Simulation summary

glassy N23Ta77 / r2SCAN (remark: a learned potential made the glass) / mass density 15.20 g/cc / average coordination number 11.1 / average nearest-neighbor bond length 2.824 Å / formation energy relative to the pure elements -0.401 eV per atom
amorphous Zr62La38 oxide / r2SCAN+rVV10 (remark: a learned potential made the glass) / mass density 5.711 g/cc / modulus of elasticity 110 GPa / mean coordination of the cations 6.53 / average nearest-neighbor bond length 2.276 Å / formation energy relative to the pure elements -3.71 eV per atom
amorphous Hf oxynitride with 43% N / r2SCAN+rVV10 (remark: a learned potential made the glass) / mass density 10.02 g/cc / modulus of elasticity 160 GPa / mean coordination of the cations 5.94 / average nearest-neighbor bond length 2.132 Å / formation energy relative to the pure elements -2.83 eV per atom
glassy Ga0.76Zn0.24O1.38 / r2SCAN+rVV10 (remark: a learned potential made the glass) / mass density 5.197 g/cc / modulus of elasticity 99.9 GPa / mean coordination of the cations 4.38 / average nearest-neighbor bond length 1.903 Å / formation energy relative to the pure elements -1.91 eV per atom
glassy Al2O3/CaO-doped SiO2 (16.3 mol% Al2O3 and 7 mol% CaO) / r2SCAN+rVV10 (remark: a learned potential made the glass) / mass density 2.371 g/cc / modulus of elasticity 71.3 GPa / mean coordination of the cations 4.14 / average nearest-neighbor bond length 1.728 Å / formation energy relative to the pure elements -3.03 eV per atom
glassy Al2O3-doped ZnO (21.2 mol% Al2O3) / r2SCAN+rVV10 (remark: a learned potential made the glass) / mass density 4.439 g/cc / modulus of elasticity 100 GPa / mean coordination of the cations 4.12 / average nearest-neighbor bond length 1.906 Å / formation energy relative to the pure elements -2.21 eV per atom
glassy Ge34Se7Si8Te51 / r2SCAN+rVV10 (remark: a learned potential made the glass) / mass density 5.102 g/cc / modulus of elasticity 24.0 GPa / average coordination number 2.81 / average nearest-neighbor bond length 2.635 Å / formation energy relative to the pure elements 0.0119 eV per atom
glassy Zr0.9Ba0.1OxNy (N/(N+O) = 0.4) / r2SCAN+rVV10 (remark: a learned potential made the glass) / mass density 5.573 g/cc / modulus of elasticity 133 GPa / mean coordination of the cations 6.12 / average nearest-neighbor bond length 2.240 Å / formation energy relative to the pure elements -2.80 eV per atom